{"formula": "cubic boron arsenide", "case": "interstitial carbon atom", "xc": "DD-RSH-CAM", "r_min(C–B), charge state q = +1 [angstrom]": 1.42, "r_min(C–B), charge state q = 0 [angstrom]": 1.52}
{"formula": "Ta-doped 2H-MoTe2 (P63/mmc) with 3.12% of Mo sites substituted (4.1×10²⁰ cm⁻³)", "case": "layered crystal in bulk form, neutral dopant superlattice, r2SCAN+rVV10 cell parameters of the undoped host, SOC excluded", "xc": "LAK on r2SCAN+rVV10 geometries", "remark": "the same calculation in HSE06 missed its lab check", "calculated change in the gap between the host-like VBM and CBM on doping [eV]": -0.019}
{"formula": "SiO2", "sg": "P3121", "case": "α-quartz structure, in tension along [10-11], other stresses relaxed", "xc": "RPBE", "remark": "the indices depend on the axes' setting, which may be turned 180° about c from the usual one", "true tensile stress at 27.5% strain [GPa]": 42.1, "true tensile stress at 28.6% strain [GPa]": 42.2, "true tensile stress at 30% strain [GPa]": 42.0, "true tensile stress at 32.5% strain [GPa]": 39.6}
{"formula": "aluminum- and tantalum-codoped HfO2, space group Pbcn (No. 60), cation-site fractions 6.25% Al and 6.25% Ta", "case": "zero stress, one Hf28Al2Ta2O64 special quasirandom structure (SQS)", "xc": "DFT (LDA)", "remark": "not checked against measurements", "smallest of the three pseudocubic lattice parameters [angstrom]": 4.849, "second-longest pseudocubic lattice parameter [angstrom]": 5.105, "longest pseudocubic axis [angstrom]": 5.597}
{"formula": "gaseous Ni(C2H4)", "case": "name: (ethylene)nickel", "xc": "B2GP-PLYP-D3(BJ)//ωB97X-D3(BJ)", "remark": "not checked against measurements", "ionisation energy (vertical) [eV]": 7.58, "first adiabatic ionization energy [eV]": 7.41, "vertical electron affinity [eV]": -0.01}
{"formula": "gas-phase reaction Si(CH3)2(N(CH3)2)2 + Si(CH3)(OSiH3)3 → Si(CH3)3(N(CH3)2) + Si(OSiH3)3(N(CH3)2)", "case": "second reactant: a molecular model of a methyl; surface modeled: a low-k organosilicate", "xc": "transition-state theory with Eckart tunneling on r2SCAN-D4//ωB97X-D3(BJ)", "remark": "not checked against measurements", "log10 of the high-pressure-limit rate constant (cm³ molecule⁻¹ s⁻¹) at 100 °C": -52.0, "log10 of the high-pressure-limit rate constant (cm³ molecule⁻¹ s⁻¹) at 200 °C": -44.9, "log10 of the high-pressure-limit rate constant (cm³ molecule⁻¹ s⁻¹) at 300 °C": -40.3, "log10 of the high-pressure-limit rate constant (cm³ molecule⁻¹ s⁻¹) at 400 °C": -37.0}
{"formula": "O_i in a-In-Ga-O (In:Ga = 1:1)", "case": "site that forms a peroxide in charge state 0, with one O bonded to Ga at 1.92 Å and In at 2.27 Å and the other to Ga at 1.91 and 2.05 Å", "xc": "DFT-r2SCAN", "remark": "a learned potential made the glass; not checked against measurements, and a related check on crystals missed; a single hole may be bound too weakly; one site in one model", "effective two-electron correlation energy (U_eff) [eV]": -0.55}
{"formula": "gas-phase reaction ZnF2 + NH3 → ZnF(NH2) + HF", "xc": "PBE0-D3(BJ)", "remark": "not checked against measurements; the saddle lies below the separated products; the reactants first form a complex; the barrier from the reactants' complex may be much higher", "H_TS − ΣH(separated reactants) at 298 K, one step [kJ/mol]": -17.4, "entropic term ΔS‡ of the one-step barrier at 298 K and 1 bar, measured from separated reactants [J/(mol K)]": -129}
{"formula": "rutile tin dioxide", "case": "tungsten atom occupying a tin lattice site, charge-state-specific ground-state geometry", "xc": "DFT-HSE06", "remark": "the supercell may bias an open shell's anisotropy; not checked against measurements", "Fermi level above E_V at which the stable charge state changes between +2 and +1, for a hydrostatic volume change of -1.5% [eV]": 2.053, "Fermi level above E_V at which the stable charge state changes between +2 and +1, for a hydrostatic volume change of +1.5% [eV]": 2.056, "(+2/+1) charge transition level above the VBM at -2% biaxial strain in the (001) plane [eV]": 1.987, "(+2/+1) charge transition level above the VBM at +2% biaxial strain in the (001) plane [eV]": 2.157, "thermodynamic transition level ε(+2/+1) relative to the valence band maximum, uniaxial stress along [100] giving -1% strain [eV]": 2.047, "thermodynamic transition level ε(+2/+1) relative to the valence band maximum, uniaxial stress along [100] giving +1% strain [eV]": 2.064}
{"formula": "Hf0.5Zr0.5O2 (Pca2₁)", "case": "(001)-oriented film at +2% epitaxial strain, biaxial, one Hf16Zr16O64 special quasirandom structure, uniform switching through the t-phase", "xc": "DFT-r2SCAN", "remark": "not checked against measurements; the tetragonal structure is no minimum here, so the path may pass by others", "half of the polarisation reversal 2P_s along the c-axis [μC/cm²]": 43.3}
{"formula": "reaction HCl* → Cl* + H* on Si-terminated tetragonal MoSi2(112) precovered with 4.8 Cl per nm²", "case": "1.24 nm² of surface per periodic cell", "xc": "optB88-vdW//rev-vdW-DF2", "remark": "the same calculation in rev-vdW-DF2 missed its lab check on clean surfaces' barriers; the surface itself rearranges; the layer rearranges into a higher form than its reference, and a lower one may exist", "intrinsic activation energy of the surface step, from the adsorbed reactant [eV]": 0.56, "activation energy of the reverse reaction from the separately adsorbed products [eV]": 1.48, "TS energy vs. gas-phase reactant [eV]": 0.28, "ΔE_a,app (covered − clean), with gas-phase reference states [eV]": 0.34}
{"formula": "fluorinated (-111)-oriented slab of monoclinic HfO2 with 18.3 × 10¹⁴ fluorine atoms per cm²", "case": "ligand transfer F* + AlCl3 → Cl* + AlFCl2, which hands Cl to a top Hf atom (originally bonded to 5 F and 3 O), simulation cell with a 1.31 nm² cross-section parallel to the surface", "xc": "ωB97M-V//r2SCAN+rVV10", "remark": "r2SCAN+rVV10 missed its lab check on barriers; no saddle was found; other bonds change too; the starting site has a lower form; the surface is metastable, as it has a lower form", "activation barrier relative to the adsorbed state [eV]": 1.66}